ZrO2 in the monoclinic P21/c phase with cation-site fractions of 6.25% Gd and 3.12% Ge and a compensating O-site vacancy fraction of 1.56%, fully relaxed, single Zr29Gd2GeO63 SQS; r2SCAN+rVV10 (remark: not checked against measurements; 4f levels left out); computed bandgap energy (counting any defect levels): 4.1 eV
monoclinic P21/c ZrO2 doped with 12.5% Ce on the cation sites, polar-phase (001) in-plane lattice, ε∥ = +2%, this phase in its lowest-energy epitaxial orientation, single quasirandom Zr28Ce4O64 supercell; HSE06 on r2SCAN+rVV10 geometries (remark: not checked against measurements); computed bandgap energy (counting any defect levels): 4.0 eV
ZrO2 + 3.12 at.% Ge (cation basis), orthorhombic Pbca, antipolar, fully relaxed, single Zr31GeO64 SQS; r2SCAN+rVV10 (remark: not checked against measurements); computed bandgap energy (counting any defect levels): 3.9 eV
polar orthorhombic ZrO2 (space group 29) with cation-site Be at 3.12% and compensating O vacancies on 1.56% of the O sublattice, (111) epitaxial film, -2% biaxial strain, alloy modeled by one Zr31BeO63 SQS; PBEsol (remark: not checked against measurements); computed bandgap energy (counting any defect levels): 3.5 eV
polar orthorhombic ZrO2 (space group 29) with cation-site Gd at 6.25% and compensating O vacancies on 1.56% of the O sublattice, (001) film, -2% biaxial strain, Zr30Gd2O63 SQS cell, homogeneous polarization switching via Pbcm with O crossing the cation planes; HSE06 on r2SCAN+rVV10 geometries (remark: 4f levels left out); computed bandgap energy (at the transition state): 4.7 eV
perovskite-phase SrTiO3 with Mg occupying 1 of the Ti sites and La occupying 2 of the Sr sites in 8 formula units, most stable arrangement identified, P1 cell fully relaxed at 0 GPa; DD-PBE0 on r2SCAN+rVV10 geometries (remark: not checked against measurements); computed bandgap energy: 3.7 eV
the 180° domain wall on (21-30) in wurtzite InN, an IDB* with a kink every 2½ cells, whose step moves those kinks, at +2% biaxial strain across the polar axis; HSE06 on r2SCAN+rVV10 geometries (remark: not checked against measurements; small changes of the gap are unreliable); computed bandgap energy (of a single domain, on the supercell's k-mesh): 0.6 eV; computed bandgap energy (with the walls, on the supercell's k-mesh): 0.6 eV; VBM position relative to the single-domain VBM: 0.00 eV; conduction band minimum relative to that of a single domain: 0.02 eV
B4-type AlN with 33.3% of its cation sites occupied by Sc, columnar dopant ordering along the c axis, Al32Sc16N48 supercell, cell shape and volume relaxed to zero stress; HSE06 on r2SCAN+rVV10 geometries (remark: this method missed its lab check); computed bandgap energy (counting any defect levels): 4.6 eV
Y,F-codoped t-ZrO2 (P42/nmc) with 3.12% Y on the cation sublattice and 1.56% F on the anion sublattice, fully relaxed, single Zr31YO63F SQS; PBEsol (remark: not checked against measurements); computed bandgap energy (counting any defect levels): 4.0 eV
rutile-type TiO2 with 1 substitutional Lu on the Ti sublattice and 1 interstitial H per 8-formula-unit cell, most stable arrangement identified, P1 cell fully relaxed at 0 GPa; DD-PBE0 on r2SCAN+rVV10 geometries (remark: not checked against measurements; 4f levels left out); computed bandgap energy: 3.5 eV
wurtzite-phase AlN in which 12.5% of the cations are replaced by magnesium and 12.5% by hafnium, with every second basal cation layer left undoped, Al36Mg6Hf6N48 supercell, cell shape and volume relaxed to zero stress; HSE06 (remark: this method missed its lab check); computed bandgap energy (counting any defect levels): 3.7 eV
polar orthorhombic (Pca21) ZrO2 with Y on 12.5% of the cation sites, Ti on 6.25% of the cation sites and compensating vacancies on 3.12% of the O sites, stress-free, one quasi-random Zr26Y4Ti2O62 cell, lowest unconstrained path found for polarization reversal in 32 formula units; HSE06 on r2SCAN+rVV10 geometries (remark: the polar phase is strongly distorted); computed bandgap energy (at the transition state): 4.6 eV